When Hf<sub>3</sub>TiFe<sub>4</sub> (space group #123) is calculated with DFT-r2SCAN, the absorption of a small sphere in water (400 to 700 nm) is 8.8 μm²/μm³ and the absorption of a small sphere in water (700 to 1350 nm) is 4.3 μm²/μm³.
When Co2HfSi (space group Fm-3m) is calculated with DFT-r2SCAN, the absorption of a small sphere in water (400 to 700 nm) is 6.5 μm²/μm³ and the absorption of a small sphere in water (700 to 1350 nm) is 3.3 μm²/μm³.
We ran DFT-r2SCAN on PrPtSn (space group P-62m) and found that its absorption of a small sphere in water (400 to 700 nm) is 11 μm²/μm³ and its absorption of a small sphere in water (700 to 1350 nm) is 3.3 μm²/μm³.
When Zr<sub>2</sub>Pd<sub>9</sub>Ga (space group #123) is calculated with DFT-r2SCAN, the absorption of a small sphere in water (400 to 700 nm) is 9.3 μm²/μm³ and the absorption of a small sphere in water (700 to 1350 nm) is 2.3 μm²/μm³.
We ran DFT-r2SCAN on SrAu<sub>6</sub>Al<sub>3</sub> (space group #1) and found that its absorption of a small sphere in water (400 to 700 nm) is 18 μm²/μm³ and its absorption of a small sphere in water (700 to 1350 nm) is 3.8 μm²/μm³.
We ran DFT-r2SCAN on Sc<sub>4</sub>Pd<sub>2</sub>PtAu (space group #166) and found that its absorption of a small sphere in water (400 to 700 nm) is 31 μm²/μm³ and its absorption of a small sphere in water (700 to 1350 nm) is 6.6 μm²/μm³.
We ran DFT-r2SCAN on SrCu<sub>5</sub>In<sub>2</sub> (space group #71) and found that its absorption of a small sphere in water (400 to 700 nm) is 25 μm²/μm³ and its absorption of a small sphere in water (700 to 1350 nm) is 2.8 μm²/μm³.
We ran DFT-r2SCAN on Ag<sub>8</sub>OF<sub>6</sub> (space group #148) and found that its absorption of a small sphere in water (400 to 700 nm) is 11 μm²/μm³ and its absorption of a small sphere in water (700 to 1350 nm) is 3.7 μm²/μm³.
When Hf2NiCu3In2 (space group P3m1) is calculated with DFT-r2SCAN, the absorption of a small sphere in water (400 to 700 nm) is 12 μm²/μm³ and the absorption of a small sphere in water (700 to 1350 nm) is 6.1 μm²/μm³.
When Ru<sub>5</sub>Al<sub>4</sub>Ge (space group #123) is calculated with DFT-r2SCAN, the absorption of a small sphere in water (400 to 700 nm) is 21 μm²/μm³ and the absorption of a small sphere in water (700 to 1350 nm) is 8.0 μm²/μm³.
When Ca<sub>3</sub>Ni<sub>2</sub>Zn<sub>2</sub>P<sub>4</sub> (space group #164) is calculated with DFT-r2SCAN, the absorption of a small sphere in water (400 to 700 nm) is 12 μm²/μm³ and the absorption of a small sphere in water (700 to 1350 nm) is 11 μm²/μm³.
When AgAuAl (space group #187) is calculated with DFT-r2SCAN, the absorption of a small sphere in water (400 to 700 nm) is 13 μm²/μm³ and the absorption of a small sphere in water (700 to 1350 nm) is 4.1 μm²/μm³.
When Ta<sub>6</sub>AlSi (space group #200) is calculated with DFT-r2SCAN, the absorption of a small sphere in water (400 to 700 nm) is 12 μm²/μm³ and the absorption of a small sphere in water (700 to 1350 nm) is 4.7 μm²/μm³.
When Hf4NiGa (space group I422) is calculated with DFT-r2SCAN, the absorption of a small sphere in water (400 to 700 nm) is 18 μm²/μm³ and the absorption of a small sphere in water (700 to 1350 nm) is 4.5 μm²/μm³.
We ran r2SCAN+rVV10 on Sr3Mg2Bi4 (space group C2/m) and found that its absorption of a small sphere in water (400 to 700 nm) is 6.3 μm²/μm³ and its absorption of a small sphere in water (700 to 1350 nm) is 1.8 μm²/μm³.
When Ca<sub>2</sub>Rh<sub>2</sub>B (space group #15) is calculated with DFT-r2SCAN, the absorption of a small sphere in water (400 to 700 nm) is 20 μm²/μm³ and the absorption of a small sphere in water (700 to 1350 nm) is 5.6 μm²/μm³.
When Ca<sub>4</sub>AuBiO (space group #107) is calculated with r2SCAN+rVV10, the absorption of a small sphere in water (400 to 700 nm) is 12 μm²/μm³ and the absorption of a small sphere in water (700 to 1350 nm) is 15 μm²/μm³.
When Ba<sub>2</sub>Rh<sub>3</sub>Ir<sub>2</sub>B<sub>4</sub> (space group #69) is calculated with DFT-r2SCAN, the absorption of a small sphere in water (400 to 700 nm) is 16 μm²/μm³ and the absorption of a small sphere in water (700 to 1350 nm) is 5.3 μm²/μm³.
When U2ReSi3 (space group P63/mmc) is calculated with DFT-r2SCAN, the absorption of a small sphere in water (400 to 700 nm) is 11 μm²/μm³ and the absorption of a small sphere in water (700 to 1350 nm) is 3.5 μm²/μm³.
When TaVRuAl (space group #216) is calculated with DFT-r2SCAN, the absorption of a small sphere in water (400 to 700 nm) is 5.7 μm²/μm³ and the absorption of a small sphere in water (700 to 1350 nm) is 0.57 μm²/μm³.
We ran DFT-r2SCAN on Ti<sub>2</sub>Pt<sub>2</sub>Ag (space group #127) and found that its absorption of a small sphere in water (400 to 700 nm) is 15 μm²/μm³ and its absorption of a small sphere in water (700 to 1350 nm) is 5.1 μm²/μm³.
We ran DFT-r2SCAN on Sc<sub>5</sub>Nb (space group #65) and found that its absorption of a small sphere in water (400 to 700 nm) is 20 μm²/μm³ and its absorption of a small sphere in water (700 to 1350 nm) is 5.3 μm²/μm³.
When Zr3Ru2RhGa3 (space group P-62m) is calculated with DFT-r2SCAN, the absorption of a small sphere in water (400 to 700 nm) is 10 μm²/μm³ and the absorption of a small sphere in water (700 to 1350 nm) is 6.0 μm²/μm³.
When YCu<sub>2</sub>GaSi (space group #107) is calculated with DFT-r2SCAN, the absorption of a small sphere in water (400 to 700 nm) is 19 μm²/μm³ and the absorption of a small sphere in water (700 to 1350 nm) is 7.3 μm²/μm³.
We ran DFT-r2SCAN on La7Ir5 (space group C2/m) and found that its absorption of a small sphere in water (400 to 700 nm) is 12 μm²/μm³ and its absorption of a small sphere in water (700 to 1350 nm) is 6.9 μm²/μm³.
When Ba3Mg2Ag4 (space group C2/m) is calculated with DFT-r2SCAN, the absorption of a small sphere in water (400 to 700 nm) is 41 μm²/μm³ and the absorption of a small sphere in water (700 to 1350 nm) is 5.6 μm²/μm³.
We ran DFT-r2SCAN on Ti<sub>4</sub>NbIr<sub>5</sub> (space group #123) and found that its absorption of a small sphere in water (400 to 700 nm) is 8.1 μm²/μm³ and its absorption of a small sphere in water (700 to 1350 nm) is 4.7 μm²/μm³.
When Zr<sub>3</sub>Rh<sub>2</sub>PdZnAl<sub>2</sub> (space group #38) is calculated with DFT-r2SCAN, the absorption of a small sphere in water (400 to 700 nm) is 13 μm²/μm³ and the absorption of a small sphere in water (700 to 1350 nm) is 4.6 μm²/μm³.
We ran DFT-r2SCAN on LaMgRuIn<sub>3</sub> (space group #51) and found that its absorption of a small sphere in water (400 to 700 nm) is 14 μm²/μm³ and its absorption of a small sphere in water (700 to 1350 nm) is 5.0 μm²/μm³.
When TiWZn (space group P4/nmm) is calculated with DFT-r2SCAN, the absorption of a small sphere in water (400 to 700 nm) is 9.5 μm²/μm³ and the absorption of a small sphere in water (700 to 1350 nm) is 2.9 μm²/μm³.
We ran DFT-r2SCAN on Ra<sub>2</sub>LuIrO<sub>6</sub> (space group #225) and found that its absorption of a small sphere in water (400 to 700 nm) is 11 μm²/μm³ and its absorption of a small sphere in water (700 to 1350 nm) is 0.73 μm²/μm³.
When NbWSi4 (space group C2/m) is calculated with DFT-r2SCAN, the absorption of a small sphere in water (400 to 700 nm) is 6.4 μm²/μm³ and the absorption of a small sphere in water (700 to 1350 nm) is 5.6 μm²/μm³.